transition-state theory on HSE06-D3(BJ)//r2SCAN+rVV10 predicts that the reaction O-H* + Mn(iPr-amd)2 → O-Mn(iPr-amd)* + HiPr-amd (Mn(iPr-amd)2 = bis(N,N'-diisopropylacetamidinato)manganese) on methylated a-SiO2 (SiOCH model) with 2.8 Si-CH3 and 1.4 OH per nm² (10 Pa gas pressure, 1.45 nm² cell) (remark: not checked against measurements; an upper limit; one patch of a glass that a learned potential made; the slab may have a lower form) has an Arrhenius activation energy for desorption of the gaseous product at 250 °C of 1.55 eV and a lg(k_des/s⁻¹) for gaseous product desorption, T = 250 °C of 4.9.

transition-state theory on rev-vdW-DF2//r2SCAN+rVV10 predicts that the reaction LaCp3 → C15H14La* + H* (by C-H scission; LaCp3 = tris(cyclopentadienyl)lanthanum) at a full inhibitor layer of (dimethylamino)trimethylsilane (bound by SiMe3(NMe2) → SiC5H14N* + ½ H2; 2.0 per nm²), less one molecule per cell, on bare (110) face of tungsten (10 Pa gas pressure, 1.48 nm² cell) (remark: not checked against measurements; a higher saddle may lie on the way; an unconfirmed saddle; with estimated vibrations) has a log10 of the net turnover frequency in s⁻¹ at 150 °C, neglecting competing reactions of 4.1, a log10 of the net turnover frequency in s⁻¹ at 250 °C, neglecting competing reactions of 4.1 and a log10 of the net turnover frequency in s⁻¹ at 350 °C, neglecting competing reactions of 4.1.

transition-state theory on r2SCAN+rVV10 gives the reaction Mo(CO)6 → Mo(CO)5* + CO* at a full inhibitor layer of butylamine (bound by BuNH2 → C4H10N* + ½ H2; 5.6 per nm²) on clean TiN (100) facet (10 Pa gas pressure, 1.78 nm² cell) (remark: not checked against measurements; from a constrained structure, not a true saddle; its electronic state is in doubt; with estimated vibrations) a log10(A / s⁻¹) for the reaction from the adsorbed state at 250 °C of 10.6 and a log10 of the rate constant from the adsorbed state in s⁻¹ at 250 °C of -26.0.

optB88-vdW//r2SCAN+rVV10 predicts that the reaction [C2H6N]* + Ru(tmm)(CO)3 → [C2H6N]Ru(tmm)(CO)2* + CO (Ru(tmm)(CO)3 = tricarbonyl(trimethylenemethane)ruthenium) at a full inhibitor layer of (dimethylamino)trimethylsilane (bound by SiMe3(NMe2) → SiC3H9* + C2H6N*; 0.8 per nm²) on HfO2 (amorphous, bare surface) (cell footprint 1.19 nm²) (remark: not checked against measurements; an unconfirmed saddle; one patch of a glass that a learned potential made) has an energy of the transition state with respect to the separated reactants of 1.12 eV and a surface reaction barrier starting from the adsorbed state of 2.31 eV.